According to r2SCAN-D4//ωB97X-D3(BJ), the TaH4F···SiH3F product complex formed by gas-phase ligand exchange between TaH3F2 and SiH4 (spin multiplicity 1) (remark: not checked against measurements) has a H − H(separated reactants) at 298 K of 29.1 kJ/mol.
At the r2SCAN-D4//ωB97X-D3(BJ) level, the VOCl2···SiCl4 product complex formed by gas-phase abstraction from VOCl3 by SiCl3 (S = 1/2) (remark: not checked against measurements) shows a H − H(separated reactants) at 298 K of -133.7 kJ/mol.
According to ωB97M-V//ωB97X-D3(BJ), an intermediate of the gas-phase silylation Pt(CH3)2(cod) + SiHCl3 → Pt(SiCl3)(CH3)(cod) + CH4 (singlet, whose only reacting bonds are the old Pt-C and the new Pt-Si; cod: 1,5-cyclooctadiene) (remark: not checked against measurements) has a H − H(separated reactants) at 298 K of -25.7 kJ/mol.
According to PW6B95-D3(BJ)//ωB97X-D3(BJ), the reactant complex of the gas-phase ligand exchange Hf(N(CH3)2)4 + SiCl4 → Hf(N(CH3)2)3Cl + SiCl3N(CH3)2 (singlet) (remark: not checked against measurements) has a H − H(separated reactants) at 298 K of -68.8 kJ/mol.
At the PW6B95-D3(BJ)//ωB97X-D3(BJ) level, the product complex of the gas-phase ligand exchange TiH(N(CH3)2)2Cl + SiH4 → TiH2(N(CH3)2)2 + SiH3Cl (spin multiplicity 1) (remark: not checked against measurements) shows a H − H(separated reactants) at 298 K of 78.0 kJ/mol.
At the PBE0-D3(BJ)//ωB97X-D3(BJ) level, the pre-reaction complex for the gas-phase abstraction reaction Al(C2H5)3 + CF3 → Al(C2H4)(C2H5)2 + CHF3 (S = 1/2) (remark: not checked against measurements) shows a H − H(separated reactants) at 298 K of -7.2 kJ/mol.
According to PBE0-D3(BJ)//ωB97X-D3(BJ), the Nb(C2H5)(CH3O)4···Zn(C2H5)(CH3O) product complex formed by gas-phase ligand exchange between Nb(CH3O)5 and Zn(C2H5)2 (spin multiplicity 1) (remark: not checked against measurements) has a H − H(separated reactants) at 298 K of -59.5 kJ/mol.
At the ωB97M-V//ωB97X-D3(BJ) level, a gas-phase oxidative-addition intermediate (reactants RuCl4 + N2H4, product Ru(NH2)2Cl4) (singlet, with both the reactant and the product bonds) (remark: not checked against measurements; a ground state's spin is unsure; spin-contaminated) shows a H − H(separated reactants) at 298 K of -118.2 kJ/mol.